the aqueous conversion of [Co(C2H7NO)(OH)(H2O)3]⁺ (octahedral, quartet, ligand bound by 1 alcohol OH and 1 amine N, protonated at coordinated alcohol O) to [Co(C2H7NO)(OH)(H2O)4]⁺ (octahedral, quartet, ligand bound by 1 amine N, protonated at alcohol O), balanced by liquid water; ligand, in any protonation state: ethanolamine by r2SCAN-D4/SMD//B3LYP-D4 with no outer waters (remark: not checked against measurements) → Gibbs energy change under standard-state conditions at 25 °C 3.5 kJ mol⁻¹
aqueous conversion of [Zn(CH4N2S)(H2O)5]²⁺ (octahedral, singlet, ligand bound by 1 S) to [Zn(CH4N2S)(H2O)3]²⁺ (tetrahedral, singlet, ligand bound by 1 S), balanced by liquid water; ligand, in any protonation state: thiourea by LC-ωPBE-D3(BJ)/SMD//B3LYP-D4 with no outer waters (remark: not checked against measurements) → Gibbs energy change under standard-state conditions at 25 °C -1.2 kJ mol⁻¹
aqueous conversion of [WO(C6H4O2)(OH)2(H2O)] (distorted octahedral, singlet, ligand bound by 2 phenolic O) to [WO(C6H4O2)(OH)2] (square pyramidal, singlet, ligand bound by 2 phenolic O), balanced by liquid water; ligand, in any protonation state: catecholate by r2SCAN-D4/SMD//B3LYP-D4 with no outer waters (remark: not checked against measurements) → Gibbs energy change under standard-state conditions at 25 °C 16.9 kJ mol⁻¹
aqueous conversion of [Ga(C7H5O2)(H2O)5]²⁺ (octahedral, singlet, ligand bound by 1 carboxyl O) to [Ga(C7H5O2)(H2O)4]²⁺ (octahedral, singlet, ligand bound by 2 carboxyl O), balanced by liquid water; ligand, in any protonation state: benzoate by r2SCAN-D4/SMD//B3LYP-D4 with no outer waters (remark: not checked against measurements) → Gibbs energy change under standard-state conditions at 25 °C 19.8 kJ mol⁻¹
aqueous conversion of [Mn(HO2)(OH)(H2O)4] (octahedral, sextet, ligand bound by 1 O, protonated at O) to [Mn(HO2)(OH)(H2O)3] (trigonal bipyramidal, sextet, ligand bound by 1 O, protonated at O), balanced by liquid water; ligand, in any protonation state: peroxide by ωB97M-V/SMD//B3LYP-D4 with no outer waters (remark: not checked against measurements) → Gibbs energy change under standard-state conditions at 25 °C -7.0 kJ mol⁻¹
the aqueous conversion of [Hf(CHO2)(OH)3(H2O)2] (distorted octahedral, singlet, ligand bound by 1 carboxyl O) to [Hf(CHO2)(OH)3(H2O)] (octahedral, singlet, ligand bound by 2 carboxyl O), balanced by liquid water; ligand, in any protonation state: formate by PBE0-D3(BJ)/SMD//B3LYP-D4 with no outer waters (remark: not checked against measurements) → Gibbs energy change under standard-state conditions at 25 °C 13.4 kJ mol⁻¹
aqueous conversion of [GeF3(OH)2]⁻ (trigonal bipyramidal, singlet) to [GeF3(OH)2(H2O)]⁻ (octahedral, singlet), equation balanced using liquid H2O by ωB97M-V/SMD//B3LYP-D4 with no outer waters (remark: not checked against measurements) → Gibbs energy change under standard-state conditions at 25 °C 24.1 kJ mol⁻¹
the aqueous conversion of [RuF2(OH)2(H2O)2]⁻ (octahedral, doublet) to [RuF2(OH)2]⁻ (square planar, quartet), balanced by liquid water by r2SCAN-D4/SMD//B3LYP-D4 with no outer waters (remark: not checked against measurements) → Gibbs energy change under standard-state conditions at 25 °C -41.8 kJ mol⁻¹